BiMnS2Cl (space group Pnma, orthorhombic), (010) face, d_slab = 5.7 Å by LDA (remark: not the ground state) → maximum site-projected spin moment 4.469 Bohr magnetons
GdFeO3-type bismuth manganite, (100) face, d_slab = 8.4 Å by PBEsol → maximum site-projected spin moment 3.343 Bohr magnetons
MnCl2Br2 (space group P-1, triclinic) by rVV10 → maximum site-projected spin moment 2.716 Bohr magnetons
Pd14MnW (space group P4/mmm, tetragonal), neutral tungsten-on-palladium antisite (site 4 of 5), 32 atoms per supercell by HISS → maximum site-projected spin moment 4.485 Bohr magnetons
ZnN2H4Te (space group P2_1, monoclinic), neutral hydrogen vacancy (site 1 of 4), 32 atoms per supercell by DSH (remark: doubtful: the result may have an error that comes from the set-up or the analysis) → maximum site-projected spin moment 0.247 Bohr magnetons
Ni3K2S4 (space group Fddd, orthorhombic), (010) face, d_slab = 5.0 Å by EV93 → maximum site-projected spin moment 0.718 Bohr magnetons
CrRbCl3 (space group C2/c, monoclinic), (110) face, d_slab = 12.0 Å by HSEsol (remark: not the ground state) → maximum site-projected spin moment 3.604 Bohr magnetons
Bi2NiF8 (space group C2/m, monoclinic), isolated sheet, 2-layer by HISS (remark: not the ground state) → maximum site-projected spin moment 1.816 Bohr magnetons
Mg3BN3 (space group P4/mmm), Mn substituting for B, 1 in 8 by PBEsol (remark: doubtful: differences from other cells or methods may come from unequal k-meshes, smearings or other settings) → maximum site-projected spin moment 1.017 Bohr magnetons
Mg2ZnNiO4 (space group Cmmm) by r2SCANh (remark: not the ground state) → maximum site-projected spin moment 1.704 Bohr magnetons, Mg3NiO4–Zn3NiO4 mixing energy (Cmmm endmembers as reference) -3.659 meV per atom
gadolinium ditelluride (space group P4/nmm, tetragonal), (100) face, d_slab = 8.8 Å by HISS → maximum site-projected spin moment 7.079 Bohr magnetons
Fe2Cs4O5 (space group C2/c, monoclinic) by r2SCAN+rVV10 (remark: not the ground state) → maximum site-projected spin moment 3.728 Bohr magnetons